Crystal & Symmetry & System & Functional & Remark & Result \\
\hline
L12 Ni₃Pd & - & - & DFT (PBEsol) & - & D_calc 10.18 g/cm3; mean distance to the closest neighbouring atom 2.535 Å; cell length a 3.585 Å; mean Ni-site bond distance (CN = 12) 2.535 Å \\
Sc₂GeSiO₇ & No. 8 & on the lattice of Y2GeSiO7 & HSEsol & - & calculated band-gap energy 5.65 eV \\
MgCd₃Zn₂Te₆ & No. 156 & - & SevenNet-l3i5+D3(BJ) (machine-learned potential) & without LO-TO splitting & highest Γ-point phonon frequency 256 1/cm \\
CuS & No. 225 & - & MACE-MPA-0 (machine-learned potential) & doubtful: it includes the strain energy of another functional's geometry & energy relative to the P63/mmc phase 156.0 meV atom⁻¹ \\